Computed values

We ran MACE-MPA-0 (machine-learned potential) on MgGa2N2 (R-3m) and found that its average volume per atom is 11.9 Å^3/atom.
When Ge3N4 (I-43d) (at 4 GPa) is calculated with PBE0@PBE, the theoretical E_g (direct) is 4.349 eV.